Computed values

When MgZnSc4O8 (space group F-43m) is calculated with DFT-PBEsol, the harmonic mean of the directional hole effective masses is 1.073 m0. When PbCu2O2 (space group C2/c, No. 15) (strained +6.75% in shear between [100] and [010]) is calculated with DFT-PBE (remark: doubtful), the harmonic mean of the directional hole effective masses is 1.286 m0. When Zn7S6Se (space group Imm2, No. 44) is calculated with DFT (r2SCAN), the harmonic mean of the directional hole effective masses is 0.456 m0. We ran AM05 on Zr3Ge3N8 (space group C2, No. 5) and found that its harmonic mean of the directional hole effective masses is 0.956 m0. We ran DFT (r2SCAN) on a sheet of InS and found that its harmonic mean of the directional hole effective masses is 0.542 m0. We ran DFT (r2SCAN) on In2Ge2O7 (indium digermanate) (space group Fd-3m, No. 227) and found that its harmonic mean of the directional hole effective masses is 1.872 m0. When Ga7AlAs8 (space group Cm) (-2% biaxial strain in the (100) plane) is calculated with DFT-PBE, the harmonic mean of the directional hole effective masses is 0.079 m0 and the average of the two in-plane principal stresses (tension taken as positive) is -3.179 GPa. We ran DFT-PBEsol on Al4InP5 (space group R3m, No. 160) and found that its harmonic mean of the directional hole effective masses is 0.357 m0. When an isolated sheet of GaInS2 is calculated with DFT (r2SCAN), the harmonic mean of the directional hole effective masses is 3.159 m0. When LaYAl2O6 (space group I-42m) is calculated with DFT (LDA), the harmonic mean of the directional hole effective masses is 1.054 m0. We ran DFT-PBEsol on GeSi3O8 (space group Cmmm, No. 65) (+1.6% equibiaxial strain in (001), other strain components zero) and found that its harmonic mean of the directional hole effective masses is 1.295 m0, its E(ε) − E(0) is 6.588 meV atom⁻¹ and its average of the two in-plane principal stresses (tension taken as positive) is 8.238 GPa. We ran DFT-PBEsol on 2H-CuYO2 (P = 3 GPa) (remark: doubtful) and found that its harmonic mean of the directional hole effective masses is 1.646 m0.